r2SCAN meta-GGA run on a-Ga-Zn-O (cation ratio Ga:Zn = 1:5), Zn atom (bonded to 4 O; 3.19 Å from the defect) at an O vacancy (charge +2; the missing O was bonded to 1 Ga and 3 Zn; nearest metals Zn at 1.8 Å, Zn at 2.1 Å, Zn at 2.3 Å, Ga at 2.5 Å and Zn at 3.2 Å) (remark: such values missed their lab check; a learned potential made the glass) finished: quadrupole coupling C_Q of ⁶⁷Zn = 35.7 MHz, field-gradient asymmetry η = 0.66
r2SCAN+rVV10 run on FSG dielectric (SiOF) with [F] = 7 at.% (Si36F8O68), reaction Si-O + HBr → Si-Br + H-O of one molecule with one Si-O bond, at one 1.59 Å bond picked as typical, with the attacked Si bonded to 1 F and 3 O, and the leaving O to 2 Si at an angle of 153° to the bond, at the transition state (remark: the glass is a bond-switching model; the attacked bond doesn't fully break) finished: imaginary wavenumber with the rest of the glass held still = 68 cm-1, distance from the attacked Si to the leaving O = 1.79 Å, distance from the attacked Si to the molecule's Br = 2.51 Å, distance from the molecule's Br to the transferred H = 2.38 Å, distance from the leaving O to the transferred H = 1.00 Å
r2SCAN ΔSCF on r2SCAN+rVV10 geometries run on bare monoclinic HfO2(001), surface Hf atom (bonded to 6 O, and to O of the adsorbate; 1.2 Å below the adsorbate-free surface's top heavy atom) beside intact adsorbed CoCp(CO)2, coverage 0.95 per nm² (remark: its lab check passed, but had no case like this; the surface is metastable, as it has a lower form; its calibration, in a metal, may not carry over; a bond of the surface opens; less sure, as electrons probably drifted into a level that the hole pulls down; less sure for a transition metal in a compound) finished: core-level Hf 4f7/2 binding energy (from the vacuum level of the adsorbate-free surface, calibrated to one measured line) = 22.00 eV
PBEsol on HSE06 geometries run on monoclinic zirconium dioxide (space group P2_1/c, No. 14), manganese dopant on a zirconium site, charge 0, spin 3/2, about C1 symmetry, nucleus: O with 1 Mn at 1.93 Å and 2 Zr at 2.18 to 2.21 Å, 1.93 Å from the atom with the most spin finished: isotropic ¹⁷O hyperfine coupling a = 0.64 MHz, axial ¹⁷O hyperfine coupling b (A∥ = a + 2b) = 3.85 MHz, quadrupole coupling eQVzz/h of ¹⁷O = -4.90 MHz, net spin on the atom (in its Voronoi cell) = 0.043 electrons
HSE06 ΔSCF on r2SCAN geometries run on amorphous In-Ga-Zn oxide (In:Ga:Zn = 10:1:1), In atom (neighbours O at 2.06, 2.08, 2.12, 2.15 and 2.49 Å; nearest metal In at 3.17 Å; 3.2 Å from the defect) at interstitial H (charge +1; as a hydroxyl; nearest metals In at 2.5 Å, In at 2.6 Å, In at 2.6 Å, In at 2.7 Å and In at 3.2 Å) (remark: not checked against measurements; a learned potential made the glass; without the cell's charged background, about 0.2 eV higher per unit of positive charge) finished: core-level In 3d binding-energy shift (relative to its element's mean in the defect-free film) = 0.31 eV
r2SCAN meta-GGA run on amorphous indium gallium zinc oxide with an atomic ratio of In:Ga:Zn = 3:1:1, In atom (bonded to 5 O; 3.46 Å from the defect) at interstitial H (charge -1; as H on metal; nearest metals In at 1.8 Å, In at 1.9 Å, In at 3.1 Å, In at 3.3 Å and Ga at 3.4 Å) (remark: not checked against measurements; a learned potential made the glass; usually not the lowest form at this charge; without the cell's charged background, about 0.2 eV higher per unit of positive charge; with the core hole its sign may differ) finished: initial-state In 1s binding-energy shift (relative to its element's mean in the defect-free film) = 0.04 eV, initial-state In 1s binding-energy shift (relative to the same atom without the defect) = -0.14 eV
ωB97M-V//r2SCAN+rVV10 with a CCSD(T) cluster correction run on (2×1) phase of H-covered Ge(001), reaction Ga(CH3)3(g) + H* → Ga(CH3)2* + CH4(g) (exchange with a surface group; the two bonds swap partners) at a surface Sn atom next to Ge, 2.56 nm² surface cell (remark: not checked against measurements) finished: activation barrier (from the adsorbed state) = 1.02 eV, transition-state energy (relative to the separated reactants) = 0.42 eV, reverse barrier (from the adsorbed products) = 1.84 eV, overall barrier (largest rise from any state to a later one, desorption included) = 1.02 eV
r2SCAN-D4/SMD//B3LYP-D4 with no outer waters and a literature proton hydration energy run on acid dissociation [Cu(C3H4N2)2(H2O)4]²⁺ ⇌ [Cu(C3H4N2)2(OH)(H2O)2]⁺ + H2O + H⁺ in water, ligand, in any protonation state: imidazole (remark: the same calculation in ωB97M-V/SMD missed its lab check; the method's mean absolute error on like measurements is 4.0 log units) finished: pKa at 25 °C = 5.4
r2SCAN+rVV10 run on bare Cu(111), band of the rock of CH3 bonded to N (the 3rd highest in wavenumber of 3 such; one mode per cell) at the reacting site after the step SiMe3(NMe2) → SiMe3* + NMe2*, 0.9 nm² cell (remark: such values missed their lab check in r2SCAN+rVV10; the product may have lower forms) finished: harmonic wavenumber = 1085 cm-1, harmonic wavenumber with D in place of H = 830 cm-1
LC-ωPBE-D3(BJ)/SMD//B3LYP-D4 run on H3O⁺-assisted hydrolysis of MoO2(OH)–OMoO2OH (a cluster mimicking MoO3) at the Mo–O bond in water, extra explicit H2O: 3, etchant: 1 mol/L, reaction type: hydrolysis (remark: this method missed its lab check; includes the metal's uptake of water; the metal may hold too few waters; forms with a further bridge, which can be much lower, were left out) finished: Gibbs energy of the reactant complex relative to the separated reactants (25 °C) = 20.7 kJ/mol, Gibbs energy of the product complex relative to the separated reactants (25 °C) = 49.2 kJ/mol
HSE06 hybrid DFT run on N dangling bond (backed by three Ga) near the interface of Al2SiO5 on GaN(0001), 1.1 Å into the GaN from interface 2, the N face, (000-1), of GaN against Al2SiO5, total charge 0, reaction: N-H + H′2 → N-H′ + HH′ (remark: one path at one site in one model; not checked against measurements) finished: energy of the initial state relative to the neutral passivated site alone and H2 in the gas = 1.19 eV, energy of the transition state relative to the neutral passivated site alone and H2 in the gas = 2.75 eV, energy of the final state relative to the neutral passivated site alone and H2 in the gas = 1.19 eV
r2SCAN meta-GGA run on a-In-Zn-O (cation ratio In:Zn = 1:1), O atom (bonded to 2 In and 2 Zn; 3.56 Å from the defect) (the lower in shift of 2 such) at an O vacancy (charge +2; the missing O was bonded to 1 In and 2 Zn; nearest metals Zn at 2.0 Å, Zn at 2.1 Å, In at 2.2 Å, Zn at 3.4 Å and Zn at 3.6 Å) (remark: not checked against measurements; a learned potential made the glass; without the cell's charged background, about 0.2 eV higher per unit of positive charge; with the core hole its sign may differ) finished: initial-state O 1s binding-energy shift (relative to its element's mean in the defect-free film) = -0.21 eV, initial-state O 1s binding-energy shift (relative to the same atom without the defect) = -0.38 eV
HSE06 + one-dimensional multiphonon theory run on silicon, bismuth-tellurium pair (Bi_Si–Te_Si), net magnetization 1 μB (q = +2), 0 μB (q = +1) (remark: one charge is never the lowest (negative U); it has rearranged away from the named sites; the pair isn't bound at some charges; one vibration describes it poorly; such values missed their lab check badly, and real capture can be far faster) finished: direct multiphonon capture cross-section at 300 K (hole capture at charge +1) = 8.7e-18 cm², direct multiphonon capture cross-section at 150 K (hole capture at charge +1) = 8.7e-20 cm², direct multiphonon capture cross-section at 450 K (hole capture at charge +1) = 4e-17 cm², direct multiphonon capture coefficient at 300 K (hole capture at charge +1) = 1.4e-10 cm³/s, activation energy of the capture cross-section near 300 K (hole capture at charge +1) = 0.12 eV
r2SCAN meta-GGA run on alpha-Al2O3 (space group R-3c), F on O's site next to Ge on Al's site, in its lowest form at each charge (remark: the pair may not be bound; its two charges lie on unlike sites or axes; not checked against measurements) finished: transition level above valence band (+2/0) = 3.80 eV, pressure coefficient of the transition level's height above the valence band (+2/0) = 21 meV/GPa, pressure coefficient of the transition level's depth below the conduction band (+2/0) = 28 meV/GPa
LAK with a full core hole on r2SCAN geometries run on low-density a-InGaZnO4 (ρ = 4.75 g/cm³), O atom (neighbours Ga at 1.83 Å (which has 4 O), Ga at 1.96 Å (5 O), In at 2.10 Å (6 O)), defect-free, melt-quenched sample 6, broadened by 1 eV, energy scale aligned to the experimental peak of ZnO (remark: such values missed their lab check; a learned potential made the glass) finished: onset of the O K-edge absorption (where the cross-section reaches 0.25 Mb) = 532.13 eV, centroid of the O K-edge absorption (over 528 to 548 eV) = 538.62 eV, peak energy of the O K-edge absorption (1st of 3 peaks) = 535.2 eV, peak energy of the O K-edge absorption (2nd of 3 peaks) = 539.0 eV, peak energy of the O K-edge absorption (3rd of 3 peaks) = 542.1 eV
HSE06 on r2SCAN geometries run on germanium (space group Fd-3m, No. 227), interstitial boron atom at a 30° Shockley partial dislocation, Burgers vector 1/6⟨112⟩, line along ⟨110⟩, glide plane (111), core structure: glide set, with its core atoms paired along the line, one defect per 16.1 Å of line (remark: the same calculation in r2SCAN missed its lab check in Si; an electronic state is unsure) finished: binding energy to the dislocation (positive if they attract, Fermi level 0.11 eV above the valence band) = 1.16 eV, binding energy to the dislocation (positive if they attract, Fermi level 0.61 eV above the valence band) = 1.96 eV
r2SCAN meta-GGA run on disilicon dinitride oxide (space group Cmc2_1, No. 36), interstitial beryllium (Be_i) diffusion, path: the lowest for long-range travel along one line, charge +2 (remark: a rival form or path lies close; it may have changed its form; not checked against measurements) finished: migration barrier at a hydrostatic volume change of +1.5% = 1.174 eV, migration barrier at +2% biaxial strain in the (001) plane = 1.200 eV
RPBE on rescaled r2SCAN geometries run on excess fluorine atom in a-Ru72B28, averaged over cells, excluding ZPE (remark: not checked against measurements; a most stable site has a host atom moved to another place, and a lower one may have been missed; a site's energy may be too low, if the glass itself settled; a learned potential made the glass) finished: solution energy at the most stable site (per atom, from F2 gas) = -0.25 eV
r2SCAN+rVV10 run on one Au adatom on strained Mo(110) (εxx = εyy = +1.5%) (remark: not checked against measurements) finished: hopping diffusion barrier in the easiest direction = 0.233 eV
r2SCAN+rVV10 run on clean InP(111)A-2×2, reaction P2(g) → P2* (adsorption of a growth species), 1.80 nm² cell (remark: not checked against measurements) finished: adsorption energy (negative if bound) = -1.10 eV
optB88-vdW on rev-vdW-DF2 geometries run on bare GaN(10-10) surface, ordered monolayer of the amine C18H39N (R-NH2 → RNH2*, R = octadecyl), molecules packed at 2.43 per nm², 2 to a cell (remark: this kind of calculation missed its lab check; such changes were mostly too negative; protons moved, so the layer isn't quite the equation's product) finished: change in work function on coating (the step in the vacuum level, with no band bending) = -0.53 eV
ωB97M-V/SMD//B3LYP-D4 run on H3O⁺-promoted hydrolysis in water of the Ge-O bond in GeF3-OSi(OH)3, a cluster model of germanium silicate, microsolvated by 3 extra waters, 1 mol/L etchant, associative route (remark: this method missed its lab check) finished: electronic energy of the third intermediate relative to the separated reactants (adduct) = -81.0 kJ/mol, electronic energy of the fourth transition state relative to the separated reactants (Ge-O breaks and 2 H transfers) = -45.4 kJ/mol, electronic energy of the product complex relative to the separated reactants = -93.2 kJ/mol
r2SCAN meta-GGA run on amorphous indium gallium zinc oxide with an atomic ratio of In:Ga:Zn = 2:1:2, O atom (bonded to 3 In and 1 Zn; 3.55 Å from the defect) at an O vacancy (charge 0; the missing O was bonded to 3 In and 1 Zn; nearest metals In at 1.7 Å, Zn at 1.8 Å, In at 2.1 Å, In at 2.6 Å and Zn at 3.5 Å) (remark: not checked against measurements; a learned potential made the glass; with the core hole its sign may differ) finished: initial-state O 1s binding-energy shift (relative to its element's mean in the defect-free film) = -0.07 eV, initial-state O 1s binding-energy shift (relative to the same atom without the defect) = -0.16 eV
r2SCAN meta-GGA run on amorphous indium gallium zinc oxide with an atomic ratio of In:Ga:Zn = 1:4:1, O atom (bonded to 2 Ga and 1 Zn; 3.25 Å from the defect) at an O vacancy (charge +2; the missing O was bonded to 3 Ga; nearest metals Ga at 1.7 Å, Ga at 2.3 Å, Ga at 2.3 Å, Ga at 3.4 Å and Ga at 3.6 Å) (remark: such values missed their lab check; a learned potential made the glass) finished: quadrupole coupling C_Q of ¹⁷O = -4.89 MHz, field-gradient asymmetry η = 0.72